DFT results

α-YC₂, DFT-r2SCAN optimised crystal structure by r²SCAN + spin-orbit coupling => mean Fermi velocity 10.5 ×10⁵ m/s
TaIrTe4 [Pmn21], r2SCAN structure, axes a < b < c by r²SCAN + spin-orbit coupling (remark: without dispersion, so weakly bound layers or chains may lie too far apart; its Fermi surface is small, so slight doping could change this greatly) => mean Fermi velocity 2.07 ×10⁵ m/s
Ir₂Bi₂O₇ pyrochlore, DFT-r2SCAN optimised crystal structure by r²SCAN + spin-orbit coupling => mean Fermi velocity 2.48 ×10⁵ m/s
Heusler InPt₂Sc, DFT-r2SCAN optimised crystal structure by LAK (remark: the lattice has imaginary phonons at 295 K in one or more functionals) => mean Fermi velocity 8.40 ×10⁵ m/s
V₂P [#62], at the r2SCAN equilibrium geometry, lattice constants ordered b < a < c by HSE => mean Fermi velocity 4.39 ×10⁵ m/s
Nb₃PbS₆ [#193], DFT-r2SCAN optimised crystal structure by r²SCAN + spin-orbit coupling => mean Fermi velocity 3.62 ×10⁵ m/s
Ni3N [P6322], r2SCAN structure by LAK => mean Fermi velocity 2.79 ×10⁵ m/s
Ni₁₂K₂As₇ [#174], DFT-r2SCAN optimised crystal structure by r²SCAN => mean Fermi velocity 2.65 ×10⁵ m/s
SnPtCa [#62], at the r2SCAN equilibrium geometry, lattice constants ordered b < a < c by HSE => mean Fermi velocity 7.61 ×10⁵ m/s
Ga₃Ta₅ [#140], DFT-r2SCAN optimised crystal structure by r²SCAN + spin-orbit coupling => mean Fermi velocity 2.98 ×10⁵ m/s
Bi5Cu4S10 [C2/m], r2SCAN structure, axes b < c < a by r²SCAN => mean Fermi velocity 2.42 ×10⁵ m/s
SnAuLi [#194], DFT-r2SCAN optimised crystal structure by LAK => mean Fermi velocity 11.8 ×10⁵ m/s
beta-Mn-type Re₂Mo₃C, DFT-r2SCAN optimised crystal structure by GGA-PBEsol => mean Fermi velocity 1.82 ×10⁵ m/s
Zr₂Mg [#166], DFT-r2SCAN optimised crystal structure by GGA-PBEsol => mean Fermi velocity 4.47 ×10⁵ m/s
Ru₆Nb₇B₈ [#175], DFT-r2SCAN optimised crystal structure by HSE => mean Fermi velocity 3.88 ×10⁵ m/s
beta-NiZrH [#63], r²SCAN geometry, a < c < b setting by HSE => mean Fermi velocity 5.74 ×10⁵ m/s